First-principles data

* TaW3Mo4 in Pmmm, +1.5% biaxial strain in the (100) plane: EAM (force field) lowest optical phonon at the zone centre (negative if imaginary) 89.83 cm⁻¹
* Ga2TeSe in P-6m2, -2.4% uniaxial strain along [11-20]: rVV10 (remark: without LO-TO splitting) top optical phonon 277 cm⁻¹
* B3AlP3As in Amm2, at 1.5 GPa: HSE12 calculated band gap 0.76 eV
* Ta3Cr2 in R-3m: HSE density of states within about 0.2 eV of the Fermi level 0.460 states/eV per atom, shear modulus (Hill average) 95.89 GPa, Young's modulus (Hill average) 251.8 GPa, elastic constant C11 339.3 GPa, elastic constant C12 170.5 GPa, elastic constant C13 178.7 GPa
* GeTe2 in P-3m1: HSE (remark: doubtful) mean Fermi velocity 9.832 10⁵ m/s
* PtPdSi in F-43m: MS-PBEl energy of formation -0.71 eV per atom
* PdCu3 in Pmm2: GGA-PBEsol electron-phonon coupling constant λ 0.119, electrons' mean free path at 300 K 32.59 nm
* CsNaPH in P3m1, at 3 GPa: GGA-PBEsol (remark: without LO-TO splitting) top optical phonon 2154 cm⁻¹
* MgFe2SiP in I4mm: vdW-DF-cx density of states within about 0.2 eV of the Fermi level 0.751 states/eV per atom
* SbInF6 in R-3: WC energy of formation -2.36 eV per atom
* Sn3Ge3SiC in Pm: optB86b-vdW (remark: doubtful: it includes the strain energy of another functional's geometry) energy of formation 0.40 eV per atom
* InAl2As3 in P3m1: HSE (remark: doubtful: it includes the strain energy of another functional's geometry) energy of formation -0.53 eV per atom
* CsAuS in Cmcm: PET-OMAD-S (machine-learned potential) volume 32.4 Å³ per atom
* YWN3 in Cmcm: r²SCAN static permittivity 17.7
* Au2CrO2 in P-3m1, -0.5% biaxial strain in the (0001) plane: WC (remark: doubtful) density of states within about 0.2 eV of the Fermi level 0.486 states/eV per atom
* SrPt3In2 in P6/mmm: HISS bulk modulus 120 GPa